First-principles data

[PBEsol ΔSCF on r2SCAN+rVV10 geometries] bare, unpassivated (100) TiN, surface Ti atom (bonded to 5 N, and to N of the adsorbate; 0.4 Å above the adsorbate-free surface's top heavy atom) beside intact adsorbed NH, surface coverage 0.86 nm⁻² (remark: its lab check passed, but had no case like this; its calibration, in a metal, may not carry over; a bond of the surface opens): BE(Ti 2p3/2) relative to the Fermi edge with single-line experimental calibration = 454.98 eV